Computed values

According to r²SCAN+rVV10, Al_3/F-TiN(111) (full F layer on the next N sites) (lowest-energy flat-lying configuration) (remark: a lower flat form between the capping groups may have been missed; the flat form may be barely stable, or a saddle; an idealized termination) has a minimum intra-cluster Al-Al bond length of 2.50 Å, a d_min to surface F of 3.50 Å, a total Bader charge of the cluster of 0.13 e, a net Hirshfeld spin moment of the cluster of 0.9 μB and an E_adh, frozen free-cluster reference (positive = bound) of 0.31 eV.